We ran r2SCAN with half a core hole on an O atom (of a hydroxyl; neighbours Zn at 2.03 Å (which has 4 O), Zn at 2.09 Å (4 O), In at 2.15 Å (5 O); H at 0.980 Å; 0.98 Å from the defect) at interstitial H (charge +1; as a hydroxyl; nearest metals Zn at 2.4 Å, In at 2.5 Å, Zn at 2.8 Å, Zn at 2.9 Å and Ga at 3.2 Å) in underdense amorphous InGaZnO4 of density 4.75 g/cm³ (1 eV broadening, energies calibrated against the measured ZnO peak) (remark: such values missed their lab check; a learned potential made the glass; includes a lasting rearrangement of the glass) and found that its oxygen K-edge XAS onset (0.25 Mb cross-section threshold) is 533.80 eV, its normalized first moment of the O K-edge XAS spectrum over 528–548 eV is 540.33 eV, its O K-edge XAS peak position (1st of 2 peaks) is 536.2 eV and its energy of the 2nd of 2 peaks in the O K-edge XANES is 539.4 eV.
When a C atom (in a molecule with no bond to the surface; bonded to 3 H and O) of intact adsorbed MeOH on hydroxylated α-Al2O3(0001) (15.3 bridging OH/nm²) (coverage 0.73 × 10¹⁴ cm⁻²) is calculated with HSE06 ΔSCF on r2SCAN+rVV10 geometries (remark: not checked against measurements), the shift in carbon 1s binding energy from that of C bonded to 3 H and O in methanol vapor is -1.44 eV.
When the gas-phase reaction Ga(OtBu) → Ga + OtBu is calculated with ωB97M(2)//PBE0-D3(BJ) (remark: not checked against measurements), the ΔH_diss(298 K) of the bond is 411.2 kJ/mol.
We ran CCSD(T)//ωB97X-D3(BJ) on gaseous TeHI (name: hydridoiodotellurium) (remark: not checked against measurements) and found that its VIE is 8.45 eV, its IP_ad is 8.50 eV and its adiabatic electron affinity is 1.89 eV.
When an In atom (with a share of the trapped electrons; neighbours O at 2.11, 2.22, 2.23 and 2.42 Å; nearest metal Zn at 2.56 Å; 2.94 Å from the defect) at an O vacancy holding one H (charge -1; as H on metal; the missing O was bonded to 2 In and 2 Zn; nearest metals Zn at 1.5 Å, Zn at 2.1 Å, In at 2.5 Å, In at 2.5 Å and In at 2.9 Å) in amorphous In-Ga-Zn-O (In:Ga:Zn = 2:1:1) is calculated with LAK on r2SCAN geometries (remark: such values missed their lab check, which had only other elements; a learned potential made the glass; it may ionize in a larger cell; metals trap two of the electrons, and in HSE06 such forms are almost never as stable as charge +1; includes a lasting rearrangement of the glass), the ¹¹⁵In nuclear quadrupole coupling constant (C_Q) is 377 MHz and the asymmetry parameter η of the electric field gradient tensor is 0.60.
We ran CCSD(T)//ωB97X-D3(BJ) on the gas-phase dissociative electron attachment e⁻ + GaMe(OEt) → Ga(OEt) + CH3⁻ (remark: not checked against measurements) and found that its thermodynamic threshold energy at 0 K is 0.82 eV.
We ran rev-vdW-DF2//r2SCAN+rVV10 on the reaction N(surface) + 3 HF(g) → 3 F(surface) + NH3(g) on reconstructed clean β-Si3N4(0001) surface after replacement of 2.0 N atoms per nm² with 3 F each (cell area 1.50 nm²) (remark: not checked against measurements; a rebuilt layer, which a real surface needn't reach; its edge-sharing tetrahedra may be unusually reactive) and found that its ΔEr averaged over coverage from 0 to this value is -8.42 eV and its mean energy of reaction for raising the coverage from 1.3 per nm² to this value is -9.19 eV.
When the initially bare MgO(100) surface at HCl coverage of 8.5 nm⁻² (cell area 1.41 nm²) is calculated with r2SCAN+rVV10 (remark: a rebuilt layer, which a real surface needn't reach; from a provisional projection), the ⟨ICOHP⟩ of Cl–Mg bonds for an added Cl atom bound to 2 Mg with at least one of them over 0.6 Å higher than itself is -1.38 eV and the mean chlorine–magnesium bond order from ICOBI for added chlorine that is 2-fold coordinated by magnesium and sits over 0.6 Å below at least one of those atoms is 0.17.